crystal; symmetry; case; method; remark; energy per 48-atom cell relative to the spin state with moments of up to 1.07 μB summing to 1.72 μB [eV]
titanium trialuminide; I4/mmm; free-standing [001] nanowire (d = 1.06 nm), D0_22 lattice, repeat unit Al36Ti12 of 48 atoms, in a rival spin state (site moments ≤ 0.99 μB, total 3.7 μB); DFT (r2SCAN); "partly reconstructed from the ideal cut; magnetic here, unlike the bulk, perhaps spuriously; functionals differ widely on its moments"; 0.089